At the r2SCAN+rVV10 level, RbCdSb (space group P6_3/mmc, hexagonal) shows a density of 4.87 g/cm^3, a formation energy ΔEcp relative to the most competing phases of 13 meV atom⁻¹ and a cohesive energy of 2.15 eV atom⁻¹. According to PET-OMat, harmonic (on a structure that the potential relaxed and DFT didn't), AgBaVSe4 (space group I-4, tetragonal) (element: Ba) has a wavenumber of the lowest-lying q = 0 optical phonon computed with an ML potential (negative for an unstable mode) of -27 cm^-1, a highest Γ-point phonon frequency without LO-TO splitting (machine-learning potential) of 345 cm^-1, a lowest phonon frequency at cell-doubling wavevectors from a machine-learning potential (negative if imaginary) of -27 cm^-1, a wavenumber of the largest imaginary mode from a machine-learned force field (written as negative, 0 if absent) of -27 cm^-1 and a maximum phonon frequency (machine-learning potential) of 357 cm^-1.